Computed values

LDA on r2SCAN+rVV10 geometries predicts that an unsupported (010) nanosheet comprising 6 cationic layers of m-ZrO2 (P21/c) (O → NH substitution, 2 per 27 Å² on each side) (remark: not checked against measurements; sensitive to the arrangement of H) has a magnitude of the vacuum-level step across the film of 0.00 eV.
r2SCAN+rVV10 predicts that a slab model of the tetragonal HfO2 (110) surface (P42/nmc, free-standing, 6 cation layers) (orientation given for a 3.6 × 3.6 × 5.2 Å bulk cell, each surface carrying 2 adsorbed HF per 26 Å²) (remark: not checked against measurements; it may have no barrier to the lower form; sensitive to the arrangement of H; only metastable) has a magnitude of the vacuum-level step across the film of 0.00 eV.
LDA on r2SCAN+rVV10 geometries gives a free-standing (110) film of 6 cation layers cut from tetragonal (P42/nmc) Hf0.5Zr0.5O2 (indexed on a 3.6 × 3.6 × 5.2 Å cell, Hf and Zr in alternate planes, with 2 NH3 taken up on each face per 26 Å² cell) (remark: not checked against measurements; it may have no barrier to the lower form; sensitive to the arrangement of H; only metastable) a magnitude of the vacuum-level step across the film of 0.00 eV.